V_O defect in amorphous Ga-Zn oxide, Ga/Zn = 1/5, 150-atom sample no. 1, Fermi level at the conduction band minimum, against ½O2
functional: HSE06 (relaxed in HSE06)
remark: a learned potential made the glass; not checked against measurements; the highest saddle's energy is only estimated
E_f + Em (lowest formation energy, long-range migration barrier), q = +2: 4.22 eV

H interstitial in amorphous Ga2O3, 180-atom sample no. 5, Fermi level at the conduction band minimum, against ½H2
functional: HSE06 hybrid DFT
remark: a learned potential made the glass; the activation energy is too high, to judge by measurements
E_f + Em (lowest formation energy, long-range migration barrier), q = +1: 1.20 eV

H at an interstitial site in amorphous In-Ga oxide (In:Ga = 1:2 at. ratio), 180-atom sample no. 6, Fermi level at the conduction band minimum, against ½H2
functional: DD-PBE0
remark: a learned potential made the glass; the activation energy is too high, to judge by measurements
E_f + Em (lowest formation energy, long-range migration barrier), q = +1: 0.93 eV

interstitial H in amorphous In-Ga-Zn oxide (In:Ga:Zn = 4:1:1), 174-atom sample no. 2, Fermi level at the conduction band minimum, against ½H2
functional: HSE06 (relaxed in HSE06)
remark: a learned potential made the glass; the activation energy is too high, to judge by measurements
E_f + Em (lowest formation energy, long-range migration barrier), q = +1: 0.06 eV

interstitial H in amorphous In-Zn oxide (In:Zn = 2:1), 168-atom sample no. 3, Fermi level at the conduction band minimum, against ½H2
functional: HSE06 hybrid DFT
remark: a learned potential made the glass; the activation energy is too high, to judge by measurements; the highest saddle's energy is only estimated
E_f + Em (lowest formation energy, long-range migration barrier), q = +1: -0.18 eV

interstitial H in amorphous In-Ga-Zn oxide (In:Ga:Zn = 1:4:1), 174-atom sample no. 4, Fermi level at the conduction band minimum, against ½H2
functional: HISS
remark: a learned potential made the glass; the activation energy is too high, to judge by measurements
E_f + Em (lowest formation energy, long-range migration barrier), q = +1: 0.97 eV

H at an interstitial site in amorphous In-Zn oxide (In:Zn = 1:1 at. ratio), 162-atom sample no. 4, Fermi level at the conduction band minimum, against ½H2
functional: HSE06 (relaxed in HSE06)
remark: a learned potential made the glass; the activation energy is too high, to judge by measurements; corrected for the glass's own relaxation
E_f + Em (lowest formation energy, long-range migration barrier), q = +1: -0.08 eV

interstitial H in amorphous In-Ga-Zn oxide (In:Ga:Zn = 3:1:2), 168-atom sample no. 6, Fermi level at the conduction band minimum, against ½H2
functional: HSE06 hybrid DFT
remark: a learned potential made the glass; the activation energy is too high, to judge by measurements; the highest saddle's energy is only estimated; corrected for the glass's own relaxation
E_f + Em (lowest formation energy, long-range migration barrier), q = +1: -0.02 eV

interstitial H in amorphous In-Ga-Zn oxide (In:Ga:Zn = 10:1:1), 177-atom sample no. 2, Fermi level at the conduction band minimum, against ½H2
functional: HISS
remark: a learned potential made the glass; the activation energy is too high, to judge by measurements
E_f + Em (lowest formation energy, long-range migration barrier), q = +1: 0.27 eV

oxygen vacancy, low-density amorphous InGaZnO4, 5.53 g/cc, 168-atom sample no. 4, Fermi level at the conduction band minimum, against ½O2
functional: HSE06 hybrid DFT
remark: a learned potential made the glass; not checked against measurements; corrected for the glass's own relaxation
E_f + Em (lowest formation energy, long-range migration barrier), q = +2: 3.84 eV

V_O defect in amorphous In-Zn oxide, In/Zn = 5/1, mean over samples, Fermi level at the conduction band minimum, against ½O2
functional: HSE06 (relaxed in HSE06)
remark: a learned potential made the glass; not checked against measurements
E_f + Em (lowest formation energy, long-range migration barrier), q = +2: 2.28 eV

hydrogen interstitial (H_i) in a-In-Ga-Zn-O with In:Ga:Zn = 4:2:3, 168-atom sample no. 4, Fermi level at the conduction band minimum, against ½H2
functional: HSE06 (relaxed in HSE06)
remark: a learned potential made the glass; the activation energy is too high, to judge by measurements
E_f + Em (lowest formation energy, long-range migration barrier), q = +1: 0.26 eV

V_O in amorphous In-Ga-Zn-O (In:Ga:Zn = 1:3:2 at. ratio), 168-atom sample no. 5, Fermi level at the conduction band minimum, against ½O2
functional: HSE06 hybrid DFT
remark: a learned potential made the glass; not checked against measurements
E_f + Em (lowest formation energy, long-range migration barrier), q = +2: 4.51 eV

hydrogen interstitial (H_i) in a-In-Ga-Zn-O with In:Ga:Zn = 2:2:1, 168-atom sample no. 7, Fermi level at the conduction band minimum, against ½H2
functional: HISS
remark: a learned potential made the glass; the activation energy is too high, to judge by measurements
E_f + Em (lowest formation energy, long-range migration barrier), q = +1: 0.74 eV

interstitial H in amorphous In-Zn oxide (In:Zn = 1:5), mean over samples, Fermi level at the conduction band minimum, against ½H2
functional: HSE06 hybrid DFT
remark: a learned potential made the glass; the activation energy is too high, to judge by measurements
E_f + Em (lowest formation energy, long-range migration barrier), q = +1: 0.08 eV

interstitial H in amorphous In-Ga-Zn oxide (In:Ga:Zn = 2:1:1), 171-atom sample no. 7, Fermi level at the conduction band minimum, against ½H2
functional: HSE06 hybrid DFT
remark: a learned potential made the glass; the activation energy is too high, to judge by measurements
E_f + Em (lowest formation energy, long-range migration barrier), q = +1: 0.06 eV

an O vacancy in amorphous In2O3, 180-atom sample no. 5, Fermi level at the conduction band minimum, against ½O2
functional: r2SCAN meta-GGA
remark: a learned potential made the glass; not checked against measurements
E_f + Em (lowest formation energy, long-range migration barrier), q = +2: 2.06 eV

H at an interstitial site in amorphous In-Zn oxide (In:Zn = 1:3 at. ratio), mean over samples, Fermi level at the conduction band minimum, against ½H2
functional: HISS
remark: a learned potential made the glass; the activation energy is too high, to judge by measurements
E_f + Em (lowest formation energy, long-range migration barrier), q = +1: 0.39 eV

V_O defect in amorphous In-Ga oxide, In/Ga = 2/1, 180-atom sample no. 2, Fermi level at the conduction band minimum, against ½O2
functional: r2SCAN meta-GGA
remark: a learned potential made the glass; not checked against measurements; the highest saddle's energy is only estimated
E_f + Em (lowest formation energy, long-range migration barrier), q = +2: 2.90 eV

an O vacancy in amorphous In-Ga oxide (In:Ga = 1:1), 180-atom sample no. 2, Fermi level at the conduction band minimum, against ½O2
functional: r2SCAN meta-GGA
remark: a learned potential made the glass; not checked against measurements; corrected for the glass's own relaxation
E_f + Em (lowest formation energy, long-range migration barrier), q = +2: 3.14 eV

hydrogen interstitial (H_i) in a-In-Ga-Zn-O with In:Ga:Zn = 2:1:2, mean over samples, Fermi level at the conduction band minimum, against ½H2
functional: DD-PBE0
remark: a learned potential made the glass; the activation energy is too high, to judge by measurements
E_f + Em (lowest formation energy, long-range migration barrier), q = +1: 0.41 eV

an O vacancy in amorphous In-Ga-Zn oxide (In:Ga:Zn = 5:1:6), mean over samples, Fermi level at the conduction band minimum, against ½O2
functional: HSE06 (relaxed in HSE06)
remark: a learned potential made the glass; not checked against measurements
E_f + Em (lowest formation energy, long-range migration barrier), q = +2: 3.00 eV

H at an interstitial site in amorphous In-Zn oxide (In:Zn = 1:2 at. ratio), 156-atom sample no. 6, Fermi level at the conduction band minimum, against ½H2
functional: HSE06 hybrid DFT
remark: a learned potential made the glass; the activation energy is too high, to judge by measurements
E_f + Em (lowest formation energy, long-range migration barrier), q = +1: 0.18 eV

H at an interstitial site in amorphous Ga-Zn oxide (Ga:Zn = 5:1 at. ratio), 174-atom sample no. 1, Fermi level at the conduction band minimum, against ½H2
functional: HSE06 hybrid DFT
remark: a learned potential made the glass; the activation energy is too high, to judge by measurements
E_f + Em (lowest formation energy, long-range migration barrier), q = +1: 0.84 eV